Ga on S's site in free-standing monolayer 2H-WS2 | r2SCAN+rVV10 | stable charge state at midgap Fermi level: 0.00 e
freestanding monolayer h-BN with Ta substituted at the B site | r2SCAN+rVV10 | stable charge state at midgap Fermi level: 0.00 e